Simulation summary

At the HSE06 level, Ta vacancy in MgTa2O6 (P42/mnm) (remark: further charges may be stable) shows a transition level above valence band (+1/0) of 0.64 eV and a transition level below conduction band (+1/0) of 3.77 eV.